Computed values

Crystal & Symmetry & System & Functional & Surface relaxation Δz of the outer Fe atoms (relative to the slab center, outward positive) [Å] \\
\hline
fcc Fe & Fm-3m & (111) surface, ending in Fe over Fe & r²SCAN & -0.03 \\